Computed values

Q: What does r²SCAN give for lithium silver fluoride (LiAg5F8) (space group No. 5)?
A: The ΔE to next VB (same spin) is 0.04 eV.